CoPt5 in P4/mmm by r2SCAN + spin-orbit coupling -> MCA constant 3.71 MJ/m³, MAE 2.0 meV per magnetic atom, anisotropy field Ba 18 T, magnetic hardness parameter 4.15, theoretical maximum energy product 54 kJ/m³
CCo₆Ge₂ in P4/mmm, #123 by r2SCAN + spin-orbit coupling -> MCA constant -0.14 MJ/m³, MAE -0.015 meV per magnetic atom
AlMn₂Pd₈ in C2/m, #12 by r2SCAN + spin-orbit coupling -> MCA constant 0.054 MJ/m³, MAE 0.027 meV per magnetic atom
CrHf₂Pd in P4/mmm, #123 by r2SCAN + spin-orbit coupling -> MCA constant 0.14 MJ/m³, MAE 0.061 meV per magnetic atom